crystal	symmetry	system	functional	calculated band-gap energy [eV]
TaTi2C	P6_3/mmc	at a pressure of 10 GPa	HSE03	0.00